Simulation summary

a wurtzite InN(10-10) slab [P6₃mc, No. 186] (film 9.1 angstroms in thickness) was studied in GGA-PBE, where its IP equals 4.97 eV.
Within PET-OMAD-S (machine-learned potential), a NaAlGe(100) slab [P4/nmm, No. 129] (film 6.2 angstroms in thickness) is found to have a surface energy of 0.66 J m⁻².